DFT results

Crystal & Symmetry & Theory & Remark & Energy of formation [eV per atom] \\
\hline
Sr2SnSbP & Cm & LDA & doubtful: it includes the strain energy of another functional's geometry & -0.84 \\
rhombohedral Ti$_4$CrN$_5$ & R$\bar{3}$m & r2SCAN+rVV10 & doubtful: it includes the strain energy of another functional's geometry & -1.80 \\
CaHfIr & P4/nmm & HSE06 & doubtful: it includes the strain energy of another functional's geometry & -0.65 \\
orthorhombic Nb$_2$TiVO$_8$ & Cmmm & PBEsol & - & -2.71 \\
monoclinic NbWPd$_2$Si$_2$ & P2$_1$/m & SevenNet-0 (machine-learned potential) & - & -0.53 \\
cubic Nb$_4$CoIr$_3$Pb$_4$ & P$\bar{4}$3m & SevenNet-0 (machine-learned potential) & - & 0.05 \\
triclinic Rh$_6$Ni$_5$ & P$\bar{1}$ & HSE06 & doubtful: it includes the strain energy of another functional's geometry & -0.07 \\
Mg2Sc4SnSi3 & Amm2 & r2SCAN & - & -0.65 \\
orthorhombic LaCrSe$_3$ & Pnma & PET-OMat-S (machine-learned potential) & - & -1.30 \\
orthorhombic Ag$_{21}$AlSn$_2$ & Immm & PBEsol & - & -0.03 \\
tetragonal Sr$_5$Bi$_2$O$_2$ & P4/mmm & MS0 & - & -1.80 \\
orthorhombic VMoIr$_{10}$ & Imm2 & SCAN+rVV10 & doubtful: it includes the strain energy of another functional's geometry & -0.26 \\